Relaxed structures from a DFT study of these cases, among others:
- the reaction HCl(g) → HCl(surface, split or whole) on GaN(10-10), with one OH on each top Ga and one H on each top N, after adsorbing 1.0 HCl per nm²
- the removal of one surface atom as NH3(g) on GaN(10-10), with one OH on each top Ga and one H on each top N, after adsorbing 1.0 HCl per nm²
- the reaction HCl(g) → HCl(surface, split or whole) on GaN(10-10), with one OH on each top Ga and one H on each top N, after adsorbing 2.0 HCl per nm²
- the removal of one surface atom as NH3(g) on GaN(10-10), with one OH on each top Ga and one H on each top N, after adsorbing 2.0 HCl per nm²
- the reaction HCl(g) → HCl(surface, split or whole) on GaN(10-10), with one OH on each top Ga and one H on each top N, after adsorbing 4.1 HCl per nm²
- the removal of one surface atom as GaCl3(g) on GaN(10-10), with one OH on each top Ga and one H on each top N, after adsorbing 4.1 HCl per nm²
- the removal of one surface atom as NH3(g) on GaN(10-10), with one OH on each top Ga and one H on each top N, after adsorbing 4.1 HCl per nm²
- the reaction HCl(g) → HCl(surface, split or whole) on GaN(10-10), with one OH on each top Ga and one H on each top N, after adsorbing 6.1 HCl per nm²

They can include metastable forms and reference structures, such as a clean host or a free molecule. Learned potentials proposed many of the starting structures, and made any amorphous part.

The surface at one coverage (Cl4Ga48H28N48O12), relaxed in r2SCAN+rVV10 with the first 66 atoms held:
140
Lattice="10.8451 0 0 -4.9375 9.0948 0 0 0 33" pbc="T T F"
H 3.904 1.335 2
H 6.695 2.85 2.001
H -1.358 4.366 2.001
H 1.434 5.881 2.001
H 4.227 7.397 2
H -3.826 8.913 2
O 1.875 0.175 2.474
O 4.667 1.692 2.474
O 7.458 3.207 2.474
O -0.595 4.723 2.474
O 2.197 6.238 2.474
O 4.99 7.754 2.474
H 8.355 1.286 3.27
H 0.302 2.801 3.27
H 3.094 4.317 3.27
H 5.886 5.833 3.27
H -2.167 7.349 3.27
H 0.626 8.865 3.27
Ga 1.416 0.73 4.147
Ga 4.208 2.245 4.147
Ga 7 3.761 4.147
Ga -1.053 5.277 4.147
Ga 1.739 6.793 4.147
Ga 4.531 8.308 4.147
N 8.535 0.926 4.213
N 0.482 2.442 4.213
N 3.275 3.957 4.213
N 6.067 5.473 4.213
N -1.986 6.989 4.213
N 0.806 8.505 4.213
Ga 6.812 0.773 5.089
N 3.098 0.956 5.089
Ga -1.241 2.288 5.089
N 5.89 2.471 5.09
Ga 1.551 3.804 5.089
N -2.163 3.987 5.09
Ga 4.343 5.32 5.089
N 0.629 5.503 5.089
Ga -3.71 6.836 5.089
N 3.421 7.019 5.089
Ga -0.918 8.352 5.089
N -4.632 8.535 5.089
Ga 0.002 0.001 6.917
N 7.124 0.199 6.915
Ga 2.794 1.516 6.917
N -0.929 1.715 6.915
Ga 5.586 3.032 6.918
N 1.863 3.231 6.915
Ga -2.467 4.548 6.918
N 4.656 4.747 6.915
Ga 0.325 6.064 6.917
N -3.397 6.262 6.915
Ga 3.117 7.58 6.917
N -0.605 7.778 6.915
Ga 5.424 0.001 7.837
N 1.702 0.199 7.839
Ga 8.216 1.518 7.838
N 4.494 1.715 7.839
Ga 0.163 3.033 7.837
N 7.285 3.231 7.84
Ga 2.955 4.549 7.837
N -0.767 4.746 7.839
Ga 5.747 6.064 7.838
N 2.025 6.262 7.839
Ga -2.306 7.58 7.837
N 4.817 7.778 7.839
Ga 1.395 0.754 9.674
N 8.53 0.959 9.669
Ga 4.192 2.27 9.671
N 0.459 2.469 9.67
Ga 6.987 3.793 9.673
N 3.266 3.99 9.66
Ga -1.075 5.303 9.677
N 6.054 5.508 9.671
Ga 1.72 6.83 9.674
N -2.007 7.013 9.671
Ga 4.516 8.338 9.679
N 0.785 8.533 9.663
Ga 1.555 3.806 10.541
Ga 6.822 0.758 10.57
N 3.1 0.945 10.578
Ga -1.23 2.267 10.62
N 5.896 2.473 10.582
N -2.159 3.985 10.608
Ga 4.345 5.317 10.568
N 0.631 5.514 10.604
Ga -3.702 6.821 10.605
N 3.415 7.019 10.61
Ga -0.912 8.328 10.589
N -4.634 8.537 10.612
N 1.804 3.155 12.316
N 7.118 0.197 12.375
Ga 2.797 1.501 12.411
Ga 5.607 3.028 12.415
Ga -2.465 4.554 12.442
N 4.767 4.77 12.366
Ga 0.307 6.065 12.438
N -3.381 6.259 12.437
Ga 3.123 7.61 12.44
N -0.61 7.768 12.424
Ga 0.001 0.005 12.455
N 9.909 1.696 12.471
H 2.353 3.78 12.902
H 3.957 4.633 12.972
Ga 5.429 0.002 13.33
N 1.733 0.16 13.295
N 4.507 1.71 13.252
N 7.312 3.198 13.306
N -0.737 4.693 13.303
N 4.839 7.74 13.323
Ga 8.196 1.472 13.373
Ga 0.18 2.984 13.4
Ga 5.798 6.055 13.41
N 1.933 6.432 13.444
Ga -2.286 7.56 13.373
H 2.381 5.625 13.902
H 4.302 1.936 14.237
H 1.595 7.015 14.239
H 1.605 0.499 14.257
H 7.106 3.529 14.255
H -0.911 4.997 14.267
H 4.654 8.086 14.274
O 3.153 4.205 14.735
O 1.014 2.61 14.939
O 8.176 0.623 14.972
O 5.814 5.218 15.019
O 0.801 8.501 15.021
H 2.484 3.582 15.111
H 3.891 4.352 15.344
H 1.639 8.924 15.304
Cl -2.061 6.834 15.414
H 8.52 1.137 15.716
H 6.354 5.659 15.685
O 3.696 1.156 15.869
H 4.311 0.413 15.997
Ga 0.335 2.108 16.542
Cl -4.838 9.019 16.484
H 3.313 1.374 16.73
Cl -1.633 3.114 16.652
Cl 1.75 2.701 18.064

The surface at one coverage (Cl6Ga48H30N48O12), relaxed in r2SCAN+rVV10 with the first 66 atoms held:
144
Lattice="10.8451 0 0 -4.9375 9.0948 0 0 0 33" pbc="T T F"
H 3.904 1.335 2
H 6.695 2.85 2.001
H -1.358 4.366 2.001
H 1.434 5.881 2.001
H 4.227 7.397 2
H -3.826 8.913 2
O 1.875 0.175 2.474
O 4.667 1.692 2.474
O 7.458 3.207 2.474
O -0.595 4.723 2.474
O 2.197 6.238 2.474
O 4.99 7.754 2.474
H 8.355 1.286 3.27
H 0.302 2.801 3.27
H 3.094 4.317 3.27
H 5.886 5.833 3.27
H -2.167 7.349 3.27
H 0.626 8.865 3.27
Ga 1.416 0.73 4.147
Ga 4.208 2.245 4.147
Ga 7 3.761 4.147
Ga -1.053 5.277 4.147
Ga 1.739 6.793 4.147
Ga 4.531 8.308 4.147
N 8.535 0.926 4.213
N 0.482 2.442 4.213
N 3.275 3.957 4.213
N 6.067 5.473 4.213
N -1.986 6.989 4.213
N 0.806 8.505 4.213
Ga 6.812 0.773 5.089
N 3.098 0.956 5.089
Ga -1.241 2.288 5.089
N 5.89 2.471 5.09
Ga 1.551 3.804 5.089
N -2.163 3.987 5.09
Ga 4.343 5.32 5.089
N 0.629 5.503 5.089
Ga -3.71 6.836 5.089
N 3.421 7.019 5.089
Ga -0.918 8.352 5.089
N -4.632 8.535 5.089
Ga 0.002 0.001 6.917
N 7.124 0.199 6.915
Ga 2.794 1.516 6.917
N -0.929 1.715 6.915
Ga 5.586 3.032 6.918
N 1.863 3.231 6.915
Ga -2.467 4.548 6.918
N 4.656 4.747 6.915
Ga 0.325 6.064 6.917
N -3.397 6.262 6.915
Ga 3.117 7.58 6.917
N -0.605 7.778 6.915
Ga 5.424 0.001 7.837
N 1.702 0.199 7.839
Ga 8.216 1.518 7.838
N 4.494 1.715 7.839
Ga 0.163 3.033 7.837
N 7.285 3.231 7.84
Ga 2.955 4.549 7.837
N -0.767 4.746 7.839
Ga 5.747 6.064 7.838
N 2.025 6.262 7.839
Ga -2.306 7.58 7.837
N 4.817 7.778 7.839
Ga 1.387 0.762 9.676
N 8.526 0.96 9.653
Ga 4.185 2.271 9.673
N 0.48 2.482 9.653
Ga 6.986 3.792 9.675
N 3.252 3.982 9.671
Ga -1.069 5.303 9.677
N 6.052 5.502 9.668
Ga 1.718 6.815 9.676
N -2 7.022 9.68
Ga 4.512 8.344 9.671
N 0.785 8.528 9.669
Ga 6.828 0.765 10.545
N 3.096 0.953 10.598
Ga -1.225 2.272 10.607
N 5.895 2.471 10.598
Ga 1.558 3.777 10.619
N -2.169 3.994 10.6
Ga 4.343 5.308 10.557
N 0.629 5.499 10.61
Ga 7.131 6.832 10.572
N 3.427 7.017 10.599
Ga -0.905 8.336 10.607
N 6.204 8.525 10.601
N 7.078 0.143 12.34
Ga -0.048 0.099 12.409
Ga 2.777 1.528 12.423
N -0.91 1.751 12.362
Ga 5.569 2.999 12.428
Ga -2.432 4.519 12.434
N 4.58 4.662 12.353
Ga 0.333 6.056 12.445
N -3.297 6.266 12.384
Ga 3.102 7.563 12.426
N 1.866 3.224 12.475
N -0.586 7.763 12.458
H 7.728 0.786 12.807
H 5.13 5.31 12.911
H 6.728 6.17 12.983
N 1.704 0.166 13.264
N 4.509 1.651 13.28
Ga 0.113 2.962 13.33
N -0.741 4.714 13.322
N 2.056 6.21 13.301
N 7.183 3.406 13.437
Ga 2.942 4.486 13.447
Ga -2.28 7.598 13.352
N 4.672 8.04 13.449
Ga 0.514 9.059 13.4
H 7.653 2.581 13.844
H 5.088 7.265 13.983
H 1.548 0.462 14.23
H 6.852 3.941 14.249
H 4.306 8.71 14.151
H 4.326 1.915 14.252
H -0.873 5.008 14.295
H 1.876 6.527 14.26
O 5.736 5.737 14.811
O 8.278 1.069 14.929
O 1.164 8.665 15.014
O 3.651 4.214 15.072
H 4.949 5.166 15.081
H 7.451 0.583 15.18
Cl 0.376 2.385 15.45
Cl -2.268 7.05 15.458
H 6.252 5.941 15.6
H 8.674 1.373 15.754
O 3.353 1.384 16.092
H 2.397 1.302 16.219
Cl 0.716 5.784 16.439
Ga 3.838 3.157 16.533
Ga 1.016 7.916 16.639
Cl 6.028 2.915 16.688
H 3.998 0.44 16.903
O -0.419 8.831 17.525
Cl 2.748 8.413 17.827
H 4.851 0.221 18.292
Cl 2.922 3.692 18.382

The surface at one coverage (Cl8Ga48H32N48O12), relaxed in r2SCAN+rVV10 with the first 66 atoms held:
148
Lattice="10.8451 0 0 -4.9375 9.0948 0 0 0 33" pbc="T T F"
H 3.904 1.335 2
H 6.695 2.85 2.001
H -1.358 4.366 2.001
H 1.434 5.881 2.001
H 4.227 7.397 2
H -3.826 8.913 2
O 1.875 0.175 2.474
O 4.667 1.692 2.474
O 7.458 3.207 2.474
O -0.595 4.723 2.474
O 2.197 6.238 2.474
O 4.99 7.754 2.474
H 8.355 1.286 3.27
H 0.302 2.801 3.27
H 3.094 4.317 3.27
H 5.886 5.833 3.27
H -2.167 7.349 3.27
H 0.626 8.865 3.27
Ga 1.416 0.73 4.147
Ga 4.208 2.245 4.147
Ga 7 3.761 4.147
Ga -1.053 5.277 4.147
Ga 1.739 6.793 4.147
Ga 4.531 8.308 4.147
N 8.535 0.926 4.213
N 0.482 2.442 4.213
N 3.275 3.957 4.213
N 6.067 5.473 4.213
N -1.986 6.989 4.213
N 0.806 8.505 4.213
Ga 6.812 0.773 5.089
N 3.098 0.956 5.089
Ga -1.241 2.288 5.089
N 5.89 2.471 5.09
Ga 1.551 3.804 5.089
N -2.163 3.987 5.09
Ga 4.343 5.32 5.089
N 0.629 5.503 5.089
Ga -3.71 6.836 5.089
N 3.421 7.019 5.089
Ga -0.918 8.352 5.089
N -4.632 8.535 5.089
Ga 0.002 0.001 6.917
N 7.124 0.199 6.915
Ga 2.794 1.516 6.917
N -0.929 1.715 6.915
Ga 5.586 3.032 6.918
N 1.863 3.231 6.915
Ga -2.467 4.548 6.918
N 4.656 4.747 6.915
Ga 0.325 6.064 6.917
N -3.397 6.262 6.915
Ga 3.117 7.58 6.917
N -0.605 7.778 6.915
Ga 5.424 0.001 7.837
N 1.702 0.199 7.839
Ga 8.216 1.518 7.838
N 4.494 1.715 7.839
Ga 0.163 3.033 7.837
N 7.285 3.231 7.84
Ga 2.955 4.549 7.837
N -0.767 4.746 7.839
Ga 5.747 6.064 7.838
N 2.025 6.262 7.839
Ga -2.306 7.58 7.837
N 4.817 7.778 7.839
Ga 1.399 0.752 9.681
N 8.512 0.957 9.658
Ga 4.192 2.272 9.672
N 0.479 2.467 9.671
Ga 6.982 3.784 9.672
N 3.262 3.987 9.666
Ga -1.067 5.305 9.672
N 6.051 5.503 9.665
Ga 1.721 6.826 9.678
N -2.001 7.023 9.674
Ga 4.497 8.345 9.678
N 0.79 8.535 9.669
Ga 6.816 0.741 10.639
N 3.102 0.952 10.62
Ga 9.605 2.277 10.553
N 5.886 2.465 10.584
Ga 1.559 3.801 10.574
N -2.161 3.984 10.571
Ga 4.34 5.334 10.557
N 0.636 5.503 10.59
Ga 7.133 6.822 10.567
N 3.415 7.032 10.619
Ga -0.895 8.335 10.581
N 6.204 8.53 10.617
N 4.602 4.688 12.344
Ga -0.001 0.005 12.444
N 7.091 0.209 12.435
Ga 2.781 1.512 12.446
N 9.855 1.655 12.37
Ga 5.598 3.031 12.397
N 1.955 3.252 12.405
Ga -2.374 4.519 12.431
N -3.275 6.268 12.363
Ga 3.032 7.646 12.449
N -0.604 7.709 12.413
Ga 0.322 5.965 12.46
H 0.085 8.353 12.818
H -0.531 2.412 12.885
H 1.056 3.262 12.898
H 5.175 5.303 12.918
H 6.77 6.104 12.975
N -0.687 4.593 13.231
N 1.72 0.161 13.312
Ga 8.124 1.502 13.29
N 7.289 3.24 13.257
N 2.034 6.243 13.322
N 4.438 1.834 13.396
Ga 2.978 4.571 13.419
Ga -2.264 7.568 13.358
N 4.731 7.902 13.44
H 4.949 1.009 13.702
H 5.175 7.057 13.826
H 7.101 3.541 14.218
H -0.773 4.768 14.233
H 1.536 0.462 14.272
H 4.208 2.365 14.257
H 1.853 6.539 14.286
H 4.485 8.415 14.296
O 6.044 5.599 14.774
O 8.775 1.204 15.025
O 3.65 4.011 14.983
H 5.301 5.056 15.112
O -2.245 6.852 15.065
H 9.695 1.6 15.163
O 0.315 2.144 15.252
H 0.33 3.096 15.488
H -1.668 7.477 15.589
O -0.761 8.831 15.738
H 0.728 1.736 16.037
Ga 7.049 6.348 16.122
H 0.134 8.653 16.084
H 3.821 0.451 16.298
Cl 6.097 2.344 16.295
Cl 0.882 4.965 16.354
Cl 2.208 8.073 16.48
Cl 6.219 8.313 16.567
Ga 7.813 1.055 16.656
Ga 2.931 4.103 16.652
Cl 2.609 2.054 17.404
Cl 7.924 5.181 17.653
Cl 4.201 5.307 17.884
Cl 9.11 1.609 18.232

The surface at one coverage (Cl8Ga48H32N48O12), relaxed in r2SCAN+rVV10 with the first 66 atoms held:
148
Lattice="10.8451 0 0 -4.9375 9.0948 0 0 0 33" pbc="T T F"
H 3.904 1.335 2
H 6.695 2.85 2.001
H -1.358 4.366 2.001
H 1.434 5.881 2.001
H 4.227 7.397 2
H -3.826 8.913 2
O 1.875 0.175 2.474
O 4.667 1.692 2.474
O 7.458 3.207 2.474
O -0.595 4.723 2.474
O 2.197 6.238 2.474
O 4.99 7.754 2.474
H 8.355 1.286 3.27
H 0.302 2.801 3.27
H 3.094 4.317 3.27
H 5.886 5.833 3.27
H -2.167 7.349 3.27
H 0.626 8.865 3.27
Ga 1.416 0.73 4.147
Ga 4.208 2.245 4.147
Ga 7 3.761 4.147
Ga -1.053 5.277 4.147
Ga 1.739 6.793 4.147
Ga 4.531 8.308 4.147
N 8.535 0.926 4.213
N 0.482 2.442 4.213
N 3.275 3.957 4.213
N 6.067 5.473 4.213
N -1.986 6.989 4.213
N 0.806 8.505 4.213
Ga 6.812 0.773 5.089
N 3.098 0.956 5.089
Ga -1.241 2.288 5.089
N 5.89 2.471 5.09
Ga 1.551 3.804 5.089
N -2.163 3.987 5.09
Ga 4.343 5.32 5.089
N 0.629 5.503 5.089
Ga -3.71 6.836 5.089
N 3.421 7.019 5.089
Ga -0.918 8.352 5.089
N -4.632 8.535 5.089
Ga 0.002 0.001 6.917
N 7.124 0.199 6.915
Ga 2.794 1.516 6.917
N -0.929 1.715 6.915
Ga 5.586 3.032 6.918
N 1.863 3.231 6.915
Ga -2.467 4.548 6.918
N 4.656 4.747 6.915
Ga 0.325 6.064 6.917
N -3.397 6.262 6.915
Ga 3.117 7.58 6.917
N -0.605 7.778 6.915
Ga 5.424 0.001 7.837
N 1.702 0.199 7.839
Ga 8.216 1.518 7.838
N 4.494 1.715 7.839
Ga 0.163 3.033 7.837
N 7.285 3.231 7.84
Ga 2.955 4.549 7.837
N -0.767 4.746 7.839
Ga 5.747 6.064 7.838
N 2.025 6.262 7.839
Ga -2.306 7.58 7.837
N 4.817 7.778 7.839
Ga 1.385 0.762 9.665
N 8.527 0.96 9.676
Ga 4.191 2.269 9.675
N 0.473 2.483 9.687
Ga 6.988 3.801 9.662
N 3.26 3.985 9.681
Ga -1.084 5.302 9.657
N 6.043 5.505 9.687
Ga 1.723 6.818 9.67
N -2.006 7.021 9.675
Ga 4.523 8.342 9.663
N 0.789 8.538 9.68
N 0.607 5.488 10.54
Ga 6.82 0.767 10.592
N 3.066 0.956 10.572
Ga -1.226 2.276 10.597
N 5.911 2.491 10.558
Ga 1.575 3.803 10.63
N -2.163 3.987 10.601
Ga 4.334 5.296 10.624
Ga -3.704 6.822 10.594
N 3.445 7.024 10.55
Ga -0.919 8.352 10.593
N -4.631 8.536 10.608
Ga 0.005 0.003 12.437
N 7.156 0.162 12.427
Ga 2.789 1.553 12.411
N -0.911 1.707 12.445
Ga 5.577 3.048 12.39
Ga 8.371 4.547 12.425
Ga 0.309 6.051 12.356
N -3.391 6.255 12.439
Ga 3.129 7.562 12.376
N -0.6 7.746 12.429
N 1.9 3.262 12.496
N 4.627 4.723 12.485
O 4.601 1.531 12.828
O 2.065 6.144 12.894
N 1.746 0.176 13.302
N 7.295 3.16 13.277
N -0.74 4.718 13.277
N 4.834 7.717 13.293
Ga 0.519 9.045 13.316
Ga 8.241 1.466 13.37
Ga 0.192 3.016 13.368
Ga 5.762 6.018 13.357
Ga -2.281 7.551 13.372
Ga 2.989 4.539 13.623
H 7.116 3.477 14.235
H -0.878 5.032 14.243
H 1.59 0.493 14.264
H 4.622 8.005 14.254
Cl 3.752 2.874 15.135
Cl 8.578 0.877 15.431
Cl 6.13 5.324 15.394
Cl 0.458 2.598 15.482
Cl -1.962 6.982 15.452
Cl 0.591 8.908 15.458
Cl 2.731 5.815 15.553
H 3.162 1.199 16.707
H 6.099 2.109 16.7
H 2.049 4.228 17.087
H 4.418 5.155 17.319
H 7.311 6.216 17.462
O 3.103 1.127 17.673
N 5.837 2.283 17.669
H 2.809 0.224 17.843
H 5.456 3.251 17.772
H 5.078 1.632 17.89
H 2.137 2.835 17.998
N 1.934 3.841 18.034
O 4.702 4.791 18.172
H 6.679 2.142 18.289
H 0.941 4.022 18.348
H 5.538 5.28 18.376
O 7.148 6.004 18.389
H 2.626 4.299 18.628
H -2.887 5.517 18.645
Cl -1 4.401 18.729
H 8.717 2.72 18.964
O 8.094 1.964 19.121
H 8.106 1.834 20.072
